LAK on r2SCAN geometries predicts that an O atom (bonded to 2 In and 1 Ga at 1.82 to 2.10 Å) in In-Ga-O in the amorphous phase (In:Ga at. ratio 2:1) (defect-free, quenched sample 1) (remark: such values missed their lab check; a learned potential made the glass) has a ¹⁷O quadrupole coupling constant (C_Q) of 3.68 MHz. HSE06 on r2SCAN geometries predicts that an O atom (bonded to 3 In and 1 Zn; 2.64 Å from the defect) at interstitial H (charge -1; as H on metal; nearest metals In at 1.9 Å, In at 2.2 Å, In at 2.5 Å, In at 2.6 Å and Zn at 3.2 Å) in In-Ga-Zn oxide (amorphous, 4:1:1 metal atomic ratio) (remark: such values missed their lab check; a learned potential made the glass; usually not the lowest form at this charge; includes a lasting rearrangement of the glass) has a ¹⁷O quadrupole coupling constant (C_Q) of 3.36 MHz. LAK on r2SCAN geometries gives an O atom (bonded to 1 In, 1 Ga and 1 Zn at 1.83 to 2.15 Å) in amorphous InGaZnO4 of low density (4.75 g/cm³) (defect-free, quenched sample 3) (remark: such values missed their lab check; a learned potential made the glass) a ¹⁷O quadrupole coupling constant (C_Q) of 3.81 MHz. DFT (r2SCAN) gives an O atom (bonded to 1 In, 1 Ga and 2 Zn; 2.81 Å from the defect) at interstitial H (charge -1; as a hydroxyl; nearest metals Ga at 2.4 Å, Ga at 2.6 Å, Zn at 2.6 Å, In at 2.7 Å and In at 2.8 Å) in In-Ga-Zn oxide (amorphous, 5:1:3 metal atomic ratio) (remark: such values missed their lab check; a learned potential made the glass; it may ionize in a larger cell; metals trap two of the electrons, and in HSE06 such forms are almost never as stable as charge +1; includes a lasting rearrangement of the glass) a ¹⁷O quadrupole coupling constant (C_Q) of 3.45 MHz and a quadrupolar asymmetry parameter η_Q of 0.46.